Simulation summary

compound	space group	functional	remark	formation energy per atom [eV per atom]
Bi3SbO2Te4	Cm	DFT-PBEsol	-	-0.5
InPO4	I41/amd	DFT (LDA)	-	-2.3
InAl2P2As	Imm2	SCAN+rVV10	-	-0.6
Mg4PdAu3Al2	C2	DFT-r2SCAN	-	-0.5
MgHg2ZnS4	I-42m	r²SCAN+rVV10+SOC	-	-0.8
NaKSe	R-3m	SCAN	doubtful: it includes the strain energy of another functional's geometry	-0.8
YScN2	R3m	r²SCAN+D3(BJ)	doubtful: it includes the strain energy of another functional's geometry	-2.1
CsInTe	P3m1	DFT-PBEsol	-	-0.6